Calculated properties

Compound  Space group  Functional  Result  experiment
orthorhombic CdIn2Se4  Aem2, #39  PBE  D_calc 5.130 g cm⁻³; average distance from each atom to its closest neighbor 2.624 Å; length of lattice vector a 8.501 Å; unit-cell edge length b 8.476 Å; lattice constant c 11.82 Å  CdIn2Se4 (P-42m): density = 5.54 g/cm³ (direct experimental density, not x-ray)
monoclinic ordered MoSe1.25Te0.75  Pm, #6  rev-vdW-DF2  D_calc 7.166 g cm⁻³; average distance from each atom to its closest neighbor 2.588 Å; length of lattice vector a 5.858 Å; unit-cell edge length b 3.390 Å; lattice constant c 13.56 Å; conventional unit-cell parameter β 90.83 °  -